DFT results

Nb3S6TeTl2 [No. 189] by DFT (r2SCAN) -> formation energy -1.0 eV per atom